compound, symmetry, system, functional, remark, result
Fe2Co3Ni3, P4mm, "platinum substituting for cobalt (Pt_Co) (next to 4 Co, 4 Fe and 4 Ni), with 16.7% platinum", DFT-PBEsol, -, density of states within about 0.4 eV of the Fermi level 0.902 states/eV per atom; spin polarisation near the Fermi level -42.71 %; net spin moment of the cell 22.32 μB; largest spin moment on one atom 2.683 μB
Sn2Si, Imma, "arsenic substituting for tin (As_Sn) (next to 4 Sn), 1 of 20 replaced", MS2, -, density of states within about 0.4 eV of the Fermi level 0.144 states/eV per atom
HgBa2CuO4, P4/mmm, -, optB88-vdW, -, density of states within about 0.4 eV of the Fermi level 0.095 states/eV per atom
Sc2CN, P4/mmm, -, r2SCAN+D3(BJ), -, density of states within about 0.4 eV of the Fermi level 0.415 states/eV per atom; shear modulus (Hill average) 119.8 GPa; Young's modulus (Hill average) 296.4 GPa; energy of mixing from ScN and ScC in the Fm-3m structure 39.2 meV/atom; Poisson's ratio (Hill average) 0.237; longitudinal speed of sound in a polycrystal 9.280 km/s
Ni3Fe, I4/mmm, "zinc substituting for iron (Zn_Fe), with 12.5% zinc", DFT (LDA), -, density of states within about 0.4 eV of the Fermi level 1.071 states/eV per atom; spin polarisation near the Fermi level -52.28 %; net spin moment of the cell 32.7 μB; largest spin moment on one atom 2.801 μB
Ta6InSn, Pm-3, -, DFT-PBE, doubtful, density of states within about 0.4 eV of the Fermi level 1.105 states/eV per atom
Sn4As3P, Pm-3m, "neutral arsenic vacancy (V_As), simulation box of 32 atoms", DFT (r2SCAN), -, density of states within about 0.4 eV of the Fermi level 0.376 states/eV per atom
Pb2Si2Ge3C, Fmm2, -, vdW-DF-cx, -, density of states within about 0.4 eV of the Fermi level 0.314 states/eV per atom
Ta3Nb2N5, Amm2, -, optB86b-vdW, -, density of states within about 0.4 eV of the Fermi level 0.102 states/eV per atom
Tl, P63/mmc, "Pb substituting for Tl, under -1% of biaxial strain in the (0001) plane, 1 in 36", DFT (r2SCAN), -, density of states within about 0.4 eV of the Fermi level 0.420 states/eV per atom
AuAgHg2, Pmm2, "palladium substituting for gold (Pd_Au), with 12.5% palladium and -1.5% equibiaxial strain parallel to (001) in the ordered crystal's frame", DFT-PBE, -, density of states within about 0.4 eV of the Fermi level 0.309 states/eV per atom
KNi2Se2, I4/mmm, "aluminum substituting for nickel (Al_Ni), 1 of 10 replaced", DFT-PBEsol, -, density of states within about 0.4 eV of the Fermi level 0.942 states/eV per atom
MoPt2-type WPt2, -, -, optB88-vdW, -, density of states within about 0.4 eV of the Fermi level 0.510 states/eV per atom
Si2CGe, P-4m2, "boron substituting for carbon (B_C), with 25% boron", DFT (r2SCAN), -, density of states within about 0.4 eV of the Fermi level 0.201 states/eV per atom
NbWS3Te, P3m1, "Ga substituting for Nb, 1 in 4", PBE+D3(BJ), -, density of states within about 0.4 eV of the Fermi level 0.272 states/eV per atom
C2AsPTe, -, sheet, DFT-PBEsol, -, density of states within about 0.4 eV of the Fermi level 0.234 states/eV per atom; energy of mixing from C2As2Te and C2P2Te as such sheets -8.825 meV/atom
K2ZrWO6, P4/mmm, "germanium substituting for zirconium (Ge_Zr), 1 of 4 replaced", DFT-PBEsol, doubtful, density of states within about 0.4 eV of the Fermi level 0.078 states/eV per atom
MnFeCoPd3Ni6, Pm, -, DFT-PBEsol, -, density of states within about 0.4 eV of the Fermi level 1.040 states/eV per atom; spin polarisation near the Fermi level -53.95 %; largest spin moment on one atom 3.433 μB; energy of mixing from MnFe2Pd3Ni6 and MnCo2Pd3Ni6 in the Pm structure 4.714 meV/atom
PdGe, P213, -, revPBE, "doubtful: the average over energy may be far from the value at the Fermi level itself, and can even change the other way", density of states within about 0.4 eV of the Fermi level 0.358 states/eV per atom
ThTc2Si2, I4/mmm, "strontium substituting for thorium (Sr_Th), biaxially strained by +1.6% in the ordered crystal's own (001) plane, 1 out of 5", DFT (r2SCAN), -, density of states within about 0.4 eV of the Fermi level 0.821 states/eV per atom
V2NbTe6, C2/m, "neutral tellurium self-interstitial (Te_i), simulation box of 27 atoms", DFT-PBEsol, -, density of states within about 0.4 eV of the Fermi level 0.655 states/eV per atom; spin polarisation near the Fermi level 5.86 %; net spin moment of the cell 2.297 μB; largest spin moment on one atom 1.732 μB
Nb2MoCN2, P-6m2, "ruthenium substituting for molybdenum (Ru_Mo), 1 of 4 replaced", DFT-PBE, -, density of states within about 0.4 eV of the Fermi level 0.392 states/eV per atom
BeGeCTe, I212121, "neutral Te vacancy, under +3% of biaxial strain in the (010) plane (on the ordered crystal's own axes), 32-atom cell", DFT-PBEsol, "doubtful: the average over energy may be far from the value at the Fermi level itself, and can even change the other way", density of states within about 0.4 eV of the Fermi level 0.234 states/eV per atom
TaNbN2, Imm2, "boron substituting for nitrogen (B_N) (next to 4 Nb and 2 Ta), with 12.5% boron", DFT (r2SCAN), doubtful, density of states within about 0.4 eV of the Fermi level 0.335 states/eV per atom